Calculated properties

[r²SCAN] tetragonal ordered Ca2IrIn0.5Ga0.5N (space group I4/mmm, no. 139): heat of formation = -0.65 eV/atom
[r2SCAN+SOC] tetragonal PtRh3Cu2Al6 (space group I4mm, no. 107): heat of formation = -0.82 eV/atom